Simulation summary

## sinoite (disilicon dinitride oxide), Mn substitutional on Si (Mn_Si), charge -2, spin 5/2, about C1 symmetry, nucleus: N with 2 Si at 1.64 Å and 1 Mn at 2.02 Å, 2.02 Å from the atom with the most spin
r2SCAN on HSE06 geometries results
remark: in a test radical the isotropic part was over 25% off the all-electron value
a_iso(¹⁴N): 2.24 MHz
dipolar hyperfine coupling T of ¹⁴N (A∥ = A_iso + 2T): 0.46 MHz

## adsorbate-free Cu (111) facet, surface Cu atom (bonded to 9 Cu, and to Ga of the adsorbate; level with the adsorbate-free surface's top heavy atom; one of 3 alike) beside reacted GaBr3 (split into BrGa (on Cu) and 2 × Br (on Cu)), adsorbate coverage of 1.14 per nm²
r2SCAN ΔSCF on r2SCAN+rVV10 geometries results
remark: its lab check passed, but had no case like this; other products may be lower
BE(Cu 2p3/2) relative to the Fermi edge with single-line experimental calibration: 932.94 eV
binding energy offset of the copper 2p3/2 photoemission peak from the substrate's own peak: 0.14 eV
initial-state contribution to the substrate-referenced copper 2p3/2 binding-energy shift: 0.13 eV
core-hole screening contribution to the Cu 2p3/2 BE shift relative to the substrate signal: 0.01 eV

## lone Zr ad-atom on Pt(100)
RPBE results
remark: the same calculation in r2SCAN+rVV10 missed its lab check on barriers
minimum activation energy for surface diffusion by hopping: 1.354 eV
adatom–substrate atom exchange barrier: 0.465 eV

## interstitial H near the interface of SiO2 on GaN(1-100), 1.9 Å into the amorphous SiO2 from interface 2, bonded to 1 O at charge +1, bonded to 1 Si at charge -1
HSE06 hybrid DFT results
remark: one site in one model
net spin polarization N↑ − N↓ in charge state +1: 0.00 Bohr magnetons
minimum bond length at the H atom (H–O bond), charge state +1: 0.987 Å
IAO charge of the H atom, charge state +1: 0.42 e

## 2H-aluminum nitride, Be-Sc pair (Be_Al–Sc_Al), defect charge of -1
r2SCAN meta-GGA results
Bader charge of one N atom 1.2 Å from the defect center: -2.23 e
Bader charge of one N atom 1.9 Å from the defect center: -2.38 e
average partial charge from Bader analysis of 2 nitrogen atoms 2.7 Å away from the defect center: -2.26 e
average partial charge from Bader analysis of 4 aluminum atoms 2.7 Å away from the defect center: 2.40 e
average partial charge from Bader analysis of 2 nitrogen atoms 2.9 Å away from the defect center: -2.40 e
Bader charge of one N atom 3.4 Å from the defect center: -2.28 e

## Nb(CH₃)₃Cl₂ + SiCl₂ → Nb(SiCl₂CH₃)(CH₃)₂Cl₂ (insertion, gas phase)
r2SCAN-D4//ωB97X-D3(BJ) results
remark: the same calculation in ωB97M-V missed its lab check on activation energies; a lower saddle may exist
enthalpy of the singlet transition state relative to the separated reactants at 298 K: 15.2 kJ/mol

## AbA BcB-stacked Janus bilayer WSSe (Se-W-S/S-W-Se), layers pressed together at 8 GPa, registry given from bottom to top, anions as capital letters
HSE06 on r2SCAN+rVV10 geometries results
remark: not checked against measurements
splitting between the two highest valence bands at K: 169 meV
ΔV (electrostatic potential averaged over atomic sites, top layer − bottom layer): -150.2 mV

## bare Ta(110), F atom (bonded to 3 Ta of the surface) of reacted SiF4 (split into F3Si (on Ta) and F (on Ta)), coverage 0.81 per nm²
PBEsol ΔSCF on r2SCAN+rVV10 geometries results
remark: not checked against measurements; other products may be lower
BE(F 1s) + Φ(adsorbate-free surface) − BE(F 1s, F bonded to Si in SiF₄ gas): -4.20 eV

## hydroxylated α-cristobalite SiO₂(101) (single silanols, 4.9 OH/nm²), band of the Si-O stretch of OH bonded to Si (mixed with the motion of the slab's own bonds; the higher in wavenumber of 2 such; 3 modes per cell) at the reacting site after the step O-MoCl4* + BEt3 → O-MoEtCl3* + BEt2Cl (earlier: MoCl5 binds at O-H and loses Cl as HCl), 1.6 nm² per periodic cell
r2SCAN+rVV10 results
remark: such values missed their lab check in r2SCAN+rVV10; the product may have lower forms
harmonic wavenumber of the lowest mode in the band: 960 1/cm
harmonic wavenumber of the highest mode in the band: 973 1/cm

## Al–N bond-breaking reaction of the AlN model cluster Al(OH)₂(H₂O)-NHAl(OH)₂(H₂O) with AcOH in water, 3 extra explicit H2O, [etchant] = 1 M, incoming ligand coordinates to the metal first
ωB97M-V/C-PCM//B3LYP-D4 results
remark: this method missed its lab check; rough, as its top isn't a saddle; the metal has fewer neighbors than in many solids, so may react far more easily than its film; the metal may hold too few waters; ωB97M-V's barriers on metals are below measured ones; forms with a further bridge, which can be much lower, were left out
log₁₀(k_TST/s⁻¹) per bond (25 °C, [etchant] = 1 M): 3.7

## zinc-blende ZnS [F4̄3m, no. 216], interstitial Na (Naᵢ)
HSE06 + a hydrogenic model with r2SCAN's band mass results
remark: a lower state may be missing; the host's gap may be too narrow; this method missed its lab check
(+1/0) charge transition level above the VBM: 3.34 eV
(+1/0) charge transition level below the CBM: 0.04 eV

## Rh [Fm-3m], cleavage through a sheet of Ni on Rh sites in the (111) plane, 4.0 Ni per nm² or 1 per 4 primitive cells of the plane, neutral cell, cut between atomic planes 2.19 Å apart
r2SCAN meta-GGA results
remark: r2SCAN probably overstates the clean faces' magnetism
decohesion stress at 0.25 Å opening without atomic relaxation: 28.4 GPa
decohesion stress at 0.45 Å opening without atomic relaxation: 33.4 GPa
decohesion stress at 0.65 Å opening without atomic relaxation: 31.7 GPa
decohesion stress at 0.9 Å opening without atomic relaxation: 25.9 GPa
decohesion stress at 1.4 Å opening without atomic relaxation: 14.6 GPa
decohesion stress at 2.2 Å opening without atomic relaxation: 4.88 GPa

## zinc-blende aluminum arsenide, O-O pair (O_As–O_As), charge +2, C2v symmetry, local vibrational mode: the 7th highest of 10 found about its light atoms, in a phonon gap
r2SCAN meta-GGA results
remark: further local modes may be missing
fraction of the mode's kinetic energy on the other of the two defect O atoms: 0.23
proportion of the vibrational mode's kinetic energy carried by one atom of the defect's oxygen pair: 0.22
fraction of the mode's kinetic energy on a nearby As atom: 0.08
kinetic energy distribution (KED) fraction for the most strongly contributing of 4 Al atoms located 1.94 Å from the defect O: 0.08
mode kinetic energy fraction on Al at 1.94 Å from the defect O atom (2nd highest value among 4 such neighbors): 0.07
mode kinetic energy fraction on Al at 1.94 Å from the defect O atom (3rd highest value among 4 such neighbors): 0.07

## BaTiO₃ (perovskite, 8 f.u. cell, 2 Y in place of Ba, 2 Al in place of Ti), one SQS model, zero stress, Cm phase, pseudocubic setting a ≤ b ≤ c, monodomain state at 0 K, mechanically clamped
DFT-LDA results
remark: the same calculation in r2SCAN+rVV10 missed its lab check; the cell is polar, so this may be a frozen ferroelectric's response
large-signal permittivity along b over ±1 MV/cm: 90.1
P_ind along b (E = 1 MV/cm, stiffer sense): 7.67 μC/cm²
stored energy density U under an electric field of 1 MV/cm in the less polarizable sense along b: 3.73 J/cm³
ΔPb from 0 to 1 MV/cm (E ∥ b, softer sense): 8.12 μC/cm²
b-axis energy storage density (ESD) at 1 MV/cm in the softer sense: 3.91 J/cm³

## hafnon (hafnium orthosilicate), Ba substitutional on Si (Ba_Si)
HSE06 hybrid DFT results
highest thermodynamically stable charge state: 3 e
lower end of the stable charge-state range: -2 e

## amorphous In-Ga-Zn oxide (In:Ga:Zn = 1:3:2), O atom (bonded to 2 Ga and 1 Zn; 3.49 Å from the defect) at an O vacancy holding two H (charge +2; as one H on metal and a hydroxyl; the missing O was bonded to 2 Ga and 2 Zn; nearest metals Zn at 1.5 Å, Ga at 1.9 Å, Zn at 2.2 Å, Ga at 2.3 Å and Ga at 3.3 Å)
HSE06 on r2SCAN geometries results
remark: such values missed their lab check; a learned potential made the glass
¹⁷O C_Q: 5.82 MHz

## SiHMe3 adsorbed on bare rutile SnO2(110), molecular adsorption, coverage 0.78 nm⁻²
RPBE-D3//r2SCAN+rVV10 results
remark: not checked against measurements; depends on the slab's thickness; at best metastable, as a reacted form is lower in r2SCAN+rVV10
binding energy to the surface (negative if bound): -0.99 eV

## outward hopping of N at the Al termination of Al₃Ti(110), 4 N adatoms per cell (5.7 per nm²), the least tightly bound one going from its lowest-energy absorbed state 2.15–5 Å deep to the lowest-energy one up to 2.15 Å deep, the rest staying on the surface
rev-vdW-DF2 + harmonic transition-state theory results
remark: not checked against measurements; a lower route may have been missed
log10 of the rate coefficient in 1/s at 200 °C: 3.7
log10 of the rate coefficient in 1/s at 300 °C: 5.3
log10 of the rate coefficient in 1/s at 400 °C: 6.5

## atomic C on the Al-terminated γ-TiAl(110) surface, indices of the four-atom cell, 1.5 C atoms/nm², most stable site
rev-vdW-DF2 results
remark: this method missed its lab check on pure metals
energy change for decomposition of gaseous CH₄ into adsorbed C and 2 H₂(g) (negative if energy is released): 1.23 eV

## rutile TiO2 [P42/mnm], Ni on Ti's site, net spin 2 μB at charge +2 and 1 μB at charge +1
DD-r2SCAN results
remark: the same atoms are lower as another defect; the spin is unsure; one charge is never the lowest (negative U); depends on the cell's size; such values missed their lab check
1D effective phonon energy ħΩ, charge +2, +2/+1 CCD: 28 meV
reorganisation energy λ for q = +1, starting at the q = +2 equilibrium geometry: 1.06 eV
Huang–Rhys factor on the q = +1 potential energy surface, starting from the q = +2 structure: 30
1D effective phonon energy ħΩ, charge +1, +2/+1 CCD: 30 meV
free-to-bound emission linewidth at 0 K (electron capture in charge state +2): 0.48 eV

## a Ge dangling bond (backed by three Ge) near the interface of GeO2 on Ge(001), 1.5 Å into the Ge from interface 2, total charge 0, reaction: Ge-H + HF → Ge-F + H2
r2SCAN + transition-state theory with a kT/h prefactor results
remark: one path at one site in one model; not checked against measurements
zero-point-corrected log10 of the reverse reaction rate in s⁻¹ at 125 °C: -7.6
zero-point-corrected log10 of the reverse reaction rate in s⁻¹ at 400 °C: 1.0

## adsorbate-free Co (0001) facet, C atom (bonded to 3 H and S) of intact adsorbed MeSO3H, adsorbate coverage of 1.19 per nm²
r2SCAN ΔSCF on r2SCAN+rVV10 geometries results
remark: its lab check passed, but had no case like this; at best metastable, as a reacted form is lower
BE(C 1s) relative to the Fermi edge with single-line experimental calibration: 285.54 eV

## a-InZnO (In:Zn = 2:1), O atom (bonded to 3 In and 1 Zn; 3.17 Å from the defect) at an O vacancy with one H 3.3 Å away (charge -1; as H on metal; the missing O was bonded to 3 In and 1 Zn; the metals nearest to the vacant site are In at 1.8 Å, In at 1.9 Å, In at 2.0 Å, In at 3.4 Å and In at 3.5 Å)
HSE06 on r2SCAN geometries results
remark: such values missed their lab check; a learned potential made the glass; metals trap two of the electrons, and in HSE06 such forms are almost never as stable as charge +1; the sign means little, as η is near 1
¹⁷O C_Q: 4.11 MHz

## AlIr [Pm3̄m, no. 221], Hf substitutional on Al (Hf_Al)
PBEsol on r2SCAN geometries results
remark: not checked against measurements
heat of solution of hafnium (references: bulk Hf and bulk Al): 0.64 eV